At the GGA-PBEsol level, the Ge3Se4 (1 1 0) surface (#12) (d_slab = 3.6 Å) (remark: doubtful) shows a density of states within about 0.2 eV of the Fermi level of 0.449 states/eV per atom.
At the MS1 level, the SnScSr (1 0 0) surface (#129) (d_slab = 4.8 Å) shows a density of states within about 0.2 eV of the Fermi level of 1.632 states/eV per atom.
According to HSE06 hybrid DFT, the AgAu3Sr2 (0 1 0) surface (#8) (d_slab = 7.1 Å) has a density of states within about 0.2 eV of the Fermi level of 0.339 states/eV per atom.
According to r2SCAN+rVV10, Fe2Si (#189) has a density of states within about 0.2 eV of the Fermi level of 0.393 states/eV per atom, a spin polarisation near the Fermi level of -66.46 % and a largest spin moment on one atom of 2.580 μB.
According to r2SCAN+SOC, the PtMg2 (1 0 1) surface (#140) (d_slab = 14.7 Å) (remark: doubtful) has a density of states within about 0.2 eV of the Fermi level of 0.337 states/eV per atom.
At the r2SCAN+SOC level, Rh3Ti (#221) shows a density of states within about 0.2 eV of the Fermi level of 0.866 states/eV per atom and a mean Fermi velocity of 4.187 10⁵ m/s.
At the r2SCAN meta-GGA level, V2Ti3C5 (#12) shows a density of states within about 0.2 eV of the Fermi level of 0.326 states/eV per atom.
According to GGA-PBEsol, the (110) surface of Ca3Pt4Ga2 (C2/m) (7.8 Å film) (remark: doubtful) has a density of states within about 0.2 eV of the Fermi level of 0.459 states/eV per atom.
At the HSE06 hybrid DFT level, the SnGa2In (1 0 0) surface (#129) (d_slab = 7.4 Å) (remark: doubtful) shows a density of states within about 0.2 eV of the Fermi level of 0.295 states/eV per atom.
At the GGA-PBEsol level, the NiMnGe (0 0 1) surface (#62) (d_slab = 3.5 Å) shows a density of states within about 0.2 eV of the Fermi level of 0.646 states/eV per atom, a spin polarisation near the Fermi level of -16.77 % and a largest spin moment on one atom of 3.745 μB.
At the r2SCAN+D3(BJ) level, an ultrathin sheet of SnAsSe3 (#160) (thickness 1 layer) shows a density of states within about 0.2 eV of the Fermi level of 0.501 states/eV per atom.
According to WC, CuAgSb (#129) has a density of states within about 0.2 eV of the Fermi level of 0.334 states/eV per atom.
According to r2SCAN meta-GGA, HfSc3C2Sb2 (#156) has a density of states within about 0.2 eV of the Fermi level of 0.462 states/eV per atom.
According to optB86b-vdW, the IrRu2Si3 (1 0 1) surface (#123) (d_slab = 11.2 Å) has a density of states within about 0.2 eV of the Fermi level of 0.345 states/eV per atom.
According to r2SCAN+SOC, the Pd2Pt8Rh (1 0 0) surface (#12) (d_slab = 20.3 Å) has a density of states within about 0.2 eV of the Fermi level of 1.566 states/eV per atom.
At the DFT-LDA level, the Al2Ca4N (1 1 0) surface (#141) (d_slab = 8.5 Å) shows a density of states within about 0.2 eV of the Fermi level of 0.462 states/eV per atom.
At the GGA-PBEsol level, a (001) film of CaRuO3 (about 8 Å thick, with S for the outermost O) shows a density of states within about 0.2 eV of the Fermi level of 0.703 states/eV per atom, a spin polarisation near the Fermi level of -1.21 % and a largest spin moment on one atom of 0.276 μB.
At the r2SCAN meta-GGA level, the CuPt4Nb5 (1 1 0) surface (#123) (d_slab = 3.9 Å) (remark: doubtful) shows a density of states within about 0.2 eV of the Fermi level of 1.132 states/eV per atom.
According to HISS, the (100) surface of SrRhGe3 (I4mm) (6.6 Å film) has a density of states within about 0.2 eV of the Fermi level of 0.349 states/eV per atom.
According to r2SCAN meta-GGA, the Ni4Pt5Co4 (1 0 1) surface (#87) (d_slab = 10.2 Å) has a density of states within about 0.2 eV of the Fermi level of 0.811 states/eV per atom, a spin polarisation near the Fermi level of -61.73 % and a largest spin moment on one atom of 2.231 μB.
At the HSE06 hybrid DFT level, the Ga3RhCa (1 0 0) surface (#107) (d_slab = 8.4 Å) shows a density of states within about 0.2 eV of the Fermi level of 0.420 states/eV per atom.
According to r2SCAN+SOC, the Nb4Ta5Zr (1 1 0) surface (#123) (d_slab = 9.3 Å) has a density of states within about 0.2 eV of the Fermi level of 1.299 states/eV per atom.
At the rMS-RPBEl level, BaMgAu (P-62m) shows a density of states within about 0.2 eV of the Fermi level of 0.760 states/eV per atom.
At the GGA-PBEsol level, the CuAg7 (1 0 0) surface (#65) (d_slab = 19.4 Å) shows a density of states within about 0.2 eV of the Fermi level of 0.274 states/eV per atom.
At the HISS level, Au5Sc (#189) shows a density of states within about 0.2 eV of the Fermi level of 0.388 states/eV per atom.
According to vdW-DF-cx, the Ni2CoWSi5 (11-20) surface (#156) (d_slab = 7.5 Å) has a density of states within about 0.2 eV of the Fermi level of 0.481 states/eV per atom.
According to HISS+SOC, a (11-20) surface slab of Ga2Au2ScY (t ≈ 9 Å, outermost Au atoms replaced with Ag) has a density of states within about 0.2 eV of the Fermi level of 0.341 states/eV per atom.
According to r2SCAN meta-GGA, the PdPtFe3Mn (1 1 0) surface (#25) (d_slab = 4.3 Å) has a density of states within about 0.2 eV of the Fermi level of 0.767 states/eV per atom, a spin polarisation near the Fermi level of -60.39 % and a largest spin moment on one atom of 4.103 μB.
According to r2SCAN meta-GGA, the (110) surface of MoFe2Al (Fm-3m) (6.1 Å film) (remark: not the ground state; doubtful) has a density of states within about 0.2 eV of the Fermi level of 1.041 states/eV per atom, a spin polarisation near the Fermi level of -23.81 % and a largest spin moment on one atom of 2.023 μB.
At the GGA-PBEsol level, the Pd3Pt4 (1 0 0) surface (#71) (d_slab = 5.5 Å) shows a density of states within about 0.2 eV of the Fermi level of 2.070 states/eV per atom.
At the MS-PBEl level, the BiPdMg2 (1 1 0) surface (#123) (d_slab = 4.6 Å) shows a density of states within about 0.2 eV of the Fermi level of 0.345 states/eV per atom.
According to DFT-LDA, the (100) surface of MnCoZn2 (I4/mmm) (3.6 Å film) has a density of states within about 0.2 eV of the Fermi level of 0.731 states/eV per atom, a spin polarisation near the Fermi level of -24.17 % and a largest spin moment on one atom of 3.745 μB.